{"formula": "interfacial Ru at coincident Ir(111)/Ti(0001)", "case": "area per solute 1.02 nm², surface cell ratio 16:13, relative rotation 13.9°, residual Ti strain 2.7% / 2.7%", "xc": "RPBE", "remark": "the same calculation in r2SCAN missed its lab check; an idealized interface, with no sites tried inside the Ti; the interface's composition is only metastable; a lower structure may exist; the conductor would break within itself first", "Rice-Wang change in the work of separation per solute atom (negative if embrittling) (solute on the Ir fracture surface) [eV]": -0.12}
{"formula": "chromium impurity at the (11-23)[1-100] symmetric tilt boundary in hexagonal close-packed ruthenium", "case": "0.83 nm² per solute atom", "xc": "PBEsol", "remark": "only its sign in r2SCAN was checked against measurements", "Rice-Wang change in the work of separation per solute atom (negative if embrittling) (solute at its most stable site on either fracture surface) [eV]": -0.07}
{"formula": "Au at the Σ19 symmetric tilt grain boundary of bcc Mo with boundary plane (116) and tilt axis [1-10]", "case": "0.61 nm² per solute atom", "xc": "PBEsol", "remark": "only its sign in r2SCAN was checked against measurements", "Rice-Wang change in the work of separation per solute atom (negative if embrittling) (solute at its most stable site on either fracture surface) [eV]": -1.25}
{"formula": "Ar at the Σ5 (310)[001] symmetric tilt grain boundary in fcc Cu", "case": "one solute atom per 0.81 nm²", "xc": "PBEsol", "remark": "only its sign in r2SCAN was checked against measurements", "Rice-Wang change in the work of separation per solute atom (negative if embrittling) (solute at its most stable site on either fracture surface) [eV]": -4.23}
{"formula": "Ti on the Al site at the coincidence interface between IrAl(110) and O-terminated α-quartz SiO2(0001)", "case": "area per solute 1.27 nm², supercell with 10:6 surface cells, rotation angle 0°, in-plane strains in SiO2 of 1.4% and -0.6%", "xc": "RPBE", "remark": "the same calculation in r2SCAN missed its lab check; an idealized interface, with no sites tried inside the SiO2; the partner has distorted; the conductor would break within itself first; the fracture surfaces are metastable; the bare oxygen-rich face may have a lower form", "Rice-Wang change in the work of separation per solute atom (negative if embrittling) (solute on the IrAl fracture surface) [eV]": 0.51}
{"formula": "Au at the coincidence interface of Cu(111) with O-terminated α-quartz SiO2(0001)", "case": "one solute atom per 0.66 nm², matched at 4:1 surface cells, rotated by 0°, SiO2 strained by 2.8% and 2.8%", "xc": "RPBE", "remark": "the same calculation in r2SCAN missed its lab check; an idealized interface, with no sites tried inside the SiO2; the conductor would break within itself first; the bare oxygen-rich face may have a lower form", "Rice-Wang change in the work of separation per solute atom (negative if embrittling) (solute on the Cu fracture surface) [eV]": -0.43}
{"formula": "Sb substituting for Si at the coincidence interface of C54 TiSi2(001) with Ta-terminated WC-type TaN(0001)", "case": "one solute atom per 1.38 nm², matched at 7:19 surface cells, rotated by 4.2°, TaN strained by -1.2% and -1.8%, with a the shortest axis and c the longest", "xc": "RPBE", "remark": "the same calculation in r2SCAN missed its lab check; an idealized interface, with no sites tried inside the TaN; the conductor would break within itself first", "Rice-Wang change in the work of separation per solute atom (negative if embrittling) (solute on the TiSi2 fracture surface) [eV]": -1.20}
{"formula": "Mg at the Ir(111)/TiN(111) coincidence interface with N-terminated TiN", "case": "area per solute 1.02 nm², supercell with 16:13 surface cells, rotation angle 13.9°, in-plane strains in TiN of 0.8% and 0.8%", "xc": "r²SCAN", "remark": "this method missed its lab check; an idealized interface, with no sites tried inside the TiN", "Rice-Wang change in the work of separation per solute atom (negative if embrittling) (solute on the Ir fracture surface) [eV]": -0.79, "change in the work of separation per area (solute on the Ir fracture surface) [J/m²]": -0.12}
{"formula": "sigma-5 (210)[001] symmetric tilt grain boundary in fcc Au with O impurity", "case": "0.76 nm² per solute atom", "xc": "r²SCAN", "remark": "only its sign was checked against measurements", "Rice-Wang change in the work of separation per solute atom (negative if embrittling) (solute at its most stable site on either fracture surface) [eV]": -0.79, "change in the work of separation per area (solute at its most stable site on either fracture surface) [J/m²]": -0.17}
{"formula": "interstitial F at the Σ5 (310)[001] symmetric tilt grain boundary in rock-salt TiN", "case": "0.57 nm² per solute atom", "xc": "RPBE", "remark": "not checked against measurements", "Rice-Wang change in the work of separation per solute atom (negative if embrittling) (solute at its most stable site on either fracture surface) [eV]": -2.42}
{"formula": "interstitial B at the coincidence interface of Si-terminated CoSi2(111) with N-terminated wurtzite AlN(000-1)", "case": "area per solute 1.10 nm², supercell with 9:13 surface cells, rotation angle 13.9°, in-plane strains in AlN of 0.7% and 0.7%", "xc": "RPBE", "remark": "the same calculation in r2SCAN missed its lab check; an idealized interface, with no sites tried inside the AlN; it's nearly two separate defects in one place; may depend strongly on the coverage; on the faces it's nearly two separate defects; the conductor would break within itself first; includes a transfer of charge that parted faces wouldn't have", "Rice-Wang change in the work of separation per solute atom (negative if embrittling) (solute on the AlN fracture surface) [eV]": -3.38}
{"formula": "Co dopant at the coincidence-site-lattice interface between Rh(111) and two stacked graphene sheets", "case": "solute coverage of one atom per 0.81 nm², surface unit cells matched 13:16, relative rotation 13.9°, -1.6% and -1.6% strain on graphene", "xc": "RPBE+D4", "remark": "the same calculation in r2SCAN missed its lab check; an idealized interface, with no sites tried inside the graphene; its dispersion energy is unsure; its electronic state is unsure", "Rice-Wang change in the work of separation per solute atom (negative if embrittling) (solute on the Rh fracture surface) [eV]": -0.02}